With hybrid DFT (HSE06), we obtain for Hf3Sn [Pm-3n] a mean atomic volume of 21.8 A^3/atom.

With DFT (PBEsol), we obtain for AuCa₄ [No. 221] a mean atomic volume of 37.4 A^3/atom.

With HISS, we obtain for AlLaCa₂N [No. 123] a mean atomic volume of 24.7 A^3/atom.

With DFT (PBEsol), we obtain for AgRh₂La₂ [No. 10] (-1.2% biaxial strain in the (001) plane) (remark: doubtful: it relaxed to a cell whose proportions differ from the given one's by over 8%) a mean atomic volume of 22.4 A^3/atom.

Calculations on CuLuGe [No. 186] with DFT (r2SCAN) yield a mean atomic volume of 17.6 A^3/atom.

Calculations on In₃B₂As₅ [No. 44] with DFT (PBEsol) yield a mean atomic volume of 21.3 A^3/atom.

Calculations on CsI₂ [No. 12] with r²SCAN+D3(BJ)-ATM+SOC yield a mean atomic volume of 53.4 A^3/atom.

Calculations on ZrHf₃Ge₄Sb₄ [No. 107] (at 4 GPa) with DFT-LDA yield a mean atomic volume of 19.3 A^3/atom.

Calculations on TlK₂NaBr₄ [No. 65] with MACE-MPA-0 (machine-learned potential) yield a mean atomic volume of 35.4 A^3/atom.

With HSEsol, we obtain for Nb₂ScB₆ [No. 191] a mean atomic volume of 9.1 A^3/atom.

With r²SCAN+rVV10+SOC, we obtain for Zr₂Hf₃SSe₉ [No. 156] a mean atomic volume of 25.1 A^3/atom.

Calculations on MoTiZr [No. 107] with MACE-MPA-0 (machine-learned potential) yield a mean atomic volume of 18.6 A^3/atom.